formula & system & functional & remark & surface energy per unit area (mean of both faces, relative to the crystal and free HCl and H2O at 0 K) [J/m2] & excess energy over the bulk monoclinic (P21/c) polymorph and free HCl and H$_2$O molecules at 0 K [meV per cation] & substitution energy per O replaced with 2 Cl, relative to the clean slab, with HCl as reactant and H$_2$O as by-product (negative if exothermic) [eV] & vacuum-level difference ΔE$_{vac}$ between the two sides (absolute value) [eV] \\
\hline
free-standing HfO$_2$ slab (parent phase: monoclinic P21/c, orientation: ($\bar{1}$11), cation layers: 5) & 1 O per face in a 44 Å² surface unit cell, each replaced with 2 Cl & r2SCAN on r2SCAN+rVV10 geometries & not checked against measurements & 0.54 & 147.5 & -1.958 & 0.00 \\